compound  symmetry  functional  resistivity times mean free path, ρλ (along c) [10⁻¹⁶ Ω m²]
BaGaZn<sub>3</sub>  I4mm, no. 107  DFT-r2SCAN  16.62